1. HfSSe (P21/m): LDA (remark: without LO-TO splitting) highest-frequency Γ mode without LO–TO splitting 319 cm^-1